Computed values

Formula; Space group; Method; Remark; Formation energy from the elements [eV atom⁻¹]
AgCu₂SbSe₄; I4̄2m; HSE06; doubtful: it includes the strain energy of another functional's geometry; -0.25
Nb₅MoC₃N₃; P3m1; r2SCAN; -; -0.86
AgSiP; R3m; RPA@r²SCAN; -; -0.04
ordered CaS₀.₈Se₀.₂; C2/m; LDA; -; -2.32
Ti₂V₂GeSi; P4mm; r2SCAN; -; -0.68
K3NbS4; I-43m; AM05; doubtful: it includes the strain energy of another functional's geometry; -1.14
AgBGeO₄; I4̄; LDA; doubtful: it includes the strain energy of another functional's geometry; -1.78
MgCd₂ZnO₄; P3m1; LDA; doubtful: it includes the strain energy of another functional's geometry; -1.69
half-Heusler ZrIrSb; -; LDA; -; -0.91
ordered GaAs₀.₂Sb₀.₈; Imm2; PET-OMAD-S+D3(BJ) (machine-learned potential); -; -0.10
A15 Nb₃Bi; -; HSE06; -; -0.13
Ta₄Rh₃; P6/mmm; MS-PBEl; -; -0.42